| compound | method | modulus of rigidity (Hill average) [GPa] | E$_{VRH}$ [GPa] | elastic stiffness constant C$_{11}$ [GPa] | elastic stiffness constant C$_{12}$ [GPa] | elastic stiffness constant C$_{13}$ [GPa] | elastic stiffness constant C$_{33}$ [GPa] |
|---|---|---|---|---|---|---|---|
| cinnabar-type HgO | r²SCAN+rVV10 | 17.27 | 46.30 | 70.07 | 32.26 | 38.18 | 79.36 |